{"compound": "orthorhombic Bi1 In2 O6 Sb1", "space_group": "Pmn21", "method": "r2SCAN+D4", "remark": "doubtful: it includes the strain energy of another functional's geometry", "ΔH_mix relative to BiInO3 (Pnma) and SbInO3 (Pnma) [meV atom⁻¹]": 7.827}